At the rev-vdW-DF2 level, interstitial F in the subsurface of Si-terminated ZrSi$_{2}$(021) (axes c < a < b, the most weakly bound atom of an adsorbed layer of 9.8 F atoms/nm² (6 per cell), with the others left on the surface, most stable site up to 2.58 Å deep) (remark: metastable, as a structure with a displaced host atom lies lower) shows a z(F) − z(top atoms of clean surface) of -2.85 Å, a minimum F–Si interatomic distance of 1.76 Å, a minimum F–Zr interatomic distance of 2.13 Å, a distance from F to its nearest F neighbor in the adlayer of 3.84 Å and a F Bader charge of -0.94 e. At the rev-vdW-DF2 level, F/Ti$_{5}$Si$_{3}$(0001) (Si–Ti-terminated surface) (F areal density 2.1 nm⁻², minimum-energy site) (remark: not fully relaxed) shows a z(F) − z(top atoms of clean surface) of 0.96 Å, a minimum F–Ti interatomic distance of 2.11 Å and a F Bader charge of -0.79 e. At the rev-vdW-DF2 level, the F penetration TS at NiAl(100) (Al-terminated) (between the most stable absorbed states of F at depths ≤ 2.15 Å and 2.15–4.3 Å, at 1.5 atoms/nm²) shows a z(F) − z(top atoms of clean surface) of -3.81 Å, a minimum F–Al interatomic distance of 1.81 Å, a minimum F–Ni interatomic distance of 2.04 Å and a F Bader charge of -1.01 e. According to rev-vdW-DF2, atomic fluorine on the (0001) surface of ferromagnetic cobalt (F areal density 2.1 nm⁻², minimum-energy site) has a z(F) − z(top atoms of clean surface) of 1.49 Å, a minimum F–Co interatomic distance of 2.06 Å, a F Bader charge of -0.67 e and a change in slab magnetic moment of 0.5 μB. According to rev-vdW-DF2, F/Ti(0001) (F areal density 1.9 nm⁻², minimum-energy site) (remark: magnetic, but relaxed without spin) has a z(F) − z(top atoms of clean surface) of 1.26 Å, a minimum F–Ti interatomic distance of 2.09 Å and a F Bader charge of -0.80 e. At the rev-vdW-DF2 level, an interstitial F atom beneath the Pd(111) surface (least tightly bound of 6 adsorbed F per cell (10.1 per nm²), incorporated at its most favorable site 2.15 to 4.3 Å into the slab, with the others kept on the surface) (remark: metastable, as a structure with a displaced host atom lies over 1 eV lower) shows a z(F) − z(top atoms of clean surface) of -3.02 Å, a minimum F–Pd interatomic distance of 2.03 Å, a distance from F to its nearest F neighbor in the adlayer of 5.63 Å and a F Bader charge of -0.64 e. According to rev-vdW-DF2, F/IrAl(110) (Al–Ir-terminated surface) (least tightly bound of 3 adsorbed F per cell (5.9 per nm²), on its energetically most favorable site, with the others kept on the surface) has a z(F) − z(top atoms of clean surface) of 2.31 Å, a minimum F–Al interatomic distance of 1.69 Å, a distance from F to its nearest F neighbor in the adlayer of 4.57 Å and a F Bader charge of -0.84 e. At the rev-vdW-DF2 level, atomic F on the Al/Ru-terminated RuAl(110) surface (the most weakly bound atom of an adsorbed layer of 10.5 F atoms/nm² (8 per cell), with the others left on the surface, most stable site) (remark: metastable, as a structure with a displaced host atom lies over 1 eV lower) shows a z(F) − z(top atoms of clean surface) of 1.46 Å, a minimum F–Al interatomic distance of 1.86 Å, a distance from F to its nearest F neighbor in the adlayer of 2.56 Å and a F Bader charge of -0.86 e.